Compound	System	Functional	Remark	Core-level Ir 4f7/2 binding energy (from the Fermi level, calibrated to one measured line) [eV]	Core-level Ir 4f7/2 binding-energy shift (relative to the substrate's own line) [eV]
bare Ir(111) slab	surface Ir atom (bonded to H and 9 Ir; level with the adsorbate-free surface's top heavy atom; one of 4 alike) beside reacted SiH3(NiPr2) (split into C6H14NSi (on Ir) and 3 × H (on Ir)), 0.98 nm⁻² coverage	RPBE ΔSCF on r2SCAN+rVV10 geometries	its lab check passed, but had no case like this; other products may be lower	60.37	-0.44